First-principles data

vanadium(III) nitride (VN) (space group P-6m2, no. 187), Mn diffusion by exchange with a vacancy, on V's site, paired with a vacancy of V by PBEsol on r2SCAN geometries → magnetic moment of Mn at the transition state 0 μB